clean Co(0001), ordered monolayer of the phosphonic acid C18H39O3P (R-PO(OH)2 → RPO3H* + ½ H2, R = octadecyl), 4.76 × 10¹⁴ molecules/cm², 1 per cell / r2SCAN+rVV10 on rev-vdW-DF2 geometries (remark: not checked against measurements; uncertain by about 0.2 μB) / spin moment of the ferromagnetic slab after coating minus that before: 0.3 μB per molecule
bare Ni(111), ordered monolayer of the alcohol C8H18O (R-OH → RO* + ½ H2, R = octyl), 5.5 molecules per nm², 2 per cell / rev-vdW-DF2 (remark: not checked against measurements; uncertain by about 0.2 μB) / spin moment of the ferromagnetic slab after coating minus that before: 0.1 μB per molecule